Simulation summary

a-GaZnO (Ga:Zn = 5:1), Ga atom (bonded to 4 O; 3.77 Å from the defect) at interstitial H (charge -1; as a hydroxyl; nearest metals Ga at 2.4 Å, Ga at 2.6 Å, Zn at 2.7 Å, Ga at 3.0 Å and Ga at 3.2 Å); r²SCAN (remark: not checked against measurements; a learned potential made the glass; metals trap two of the electrons; includes a lasting rearrangement of the glass; without the cell's charged background, about 0.2 eV higher per unit of positive charge; with the core hole its sign may differ); initial-state Ga 1s core-level binding energy shift relative to the Ga average in the defect-free film: -0.32 eV; Ga 1s binding energy shift in the initial-state approximation, relative to the same atom without the defect: 0.08 eV